Simulation summary

With LDA (VWN), we obtain for Ta3NbN4 (P-6m2) a DOS near E_F (about ±0.2 eV) of 0.065 states/eV per atom.
Calculations on Au2CdSnS4 (I-42m, No. 121) with DFT-LDA yield a mean atomic volume of 23 Å^3/atom.
With PBEsol+SOC, we obtain for Zr3RhAl3Sn2 (P-62m, No. 189) a DOS near E_F (about ±0.2 eV) of 0.849 states/eV per atom.
With DFT (r2SCAN), we obtain for Si2GeSn (Fmm2, No. 42) (+1.5% [001] uniaxial strain) a strain energy per atom of 1.592 meV/atom and a σ_uniaxial (tensile > 0) of 1.389 GPa.